First-principles data

| Compound | Space group | System | Theory | Remark | Formation energy E_f [eV] |
|---|---|---|---|---|---|
| MgZn5S5Se | P3m1 | neutral Zn vacancy (site 5 of 5), 36-atom cell, from the pure elements | DFT (r2SCAN) | - | 4.70 |
| Sr2Pt4NiGa3 | P-4m2 | neutral Ga vacancy (5-fold site), 30-atom cell, from the pure elements | PET-OMat-S (machine-learned potential) | - | 1.60 |
| Pb2Bi2S3Po2 | No. 164 | neutral antisite Pb on the S sublattice (Pb_S) (next to 3 Bi and 3 Pb), relative to the pure elements, supercell of 36 atoms | r²SCAN+rVV10 | - | 3.05 |
| ordered Cd0.2Zn0.8Se0.2Te0.8 | No. 8 | neutral Te vacancy (V_Te) (site 3 of 4), relative to the pure elements, supercell of 30 atoms | DFT (PBEsol) | - | 3.15 |
| Fe2Al3 | I4/mmm | neutral Al-on-Fe antisite, 25-atom cell, Fe-rich | SCAN+rVV10 | doubtful: it includes the strain energy of another functional's geometry | 1.24 |
| InAl8 | No. 139 | neutral antisite In on the Al sublattice (In_Al) (next to 11 Al and 1 In), Al-rich limit, 27-atom supercell | hybrid DFT (HSE06) | doubtful: it includes the strain energy of another functional's geometry | 0.05 |
| Mg3CdZn2Se6 | No. 8 | neutral interstitial F atom (F_i), relative to the pure elements, supercell of 36 atoms | hybrid DFT (HSE06) | doubtful: it includes the strain energy of another functional's geometry | -1.99 |
| ordered Hf0.5Ti0.5I3 | No. 162 | neutral I vacancy (V_I), relative to the pure elements, supercell of 24 atoms | DFT (LDA) | doubtful: it includes the strain energy of another functional's geometry | 3.44 |
| Hf3Ti7Ga3Sb3 | P-62m | neutral Ti-on-Sb antisite, 32-atom cell, from the pure elements | DFT (PBEsol) | - | 1.97 |
| MgAgF4 | P21/c | neutral Mg-on-Ag antisite, 24-atom cell, from the pure elements | DFT (r2SCAN) | doubtful: it includes the strain energy of another functional's geometry | -7.35 |
| SnGe15 | Amm2 | neutral Ge vacancy (site 9 of 11), 32-atom cell, Sn-rich | r²SCAN+rVV10 | doubtful: it includes the strain energy of another functional's geometry | 2.78 |
| Cu7In | No. 225 | neutral In vacancy (V_In), In-rich limit, 32-atom supercell | r²SCAN+D3(BJ)-ATM | doubtful | 1.13 |
| Ti5NbRu6 | No. 71 | neutral interstitial N atom (N_i), relative to the pure elements, supercell of 24 atoms | hybrid DFT (HSE06) | doubtful: it includes the strain energy of another functional's geometry | -0.39 |
| TiRh6Al5 | Cmmm | neutral Rh vacancy (next to 7 Al and 1 Ti), 36-atom cell, from the pure elements | DFT (PBEsol) | - | 1.88 |
| LiTl2TiCl6 | R-3 | neutral Ti vacancy, 40-atom cell, from the pure elements | DFT (PBEsol) | - | 2.46 |
| CsRbPtC2 | No. 156 | neutral antisite Cs on the Rb sublattice (Cs_Rb), relative to the pure elements, supercell of 30 atoms | OFR2 | doubtful: it includes the strain energy of another functional's geometry | -0.13 |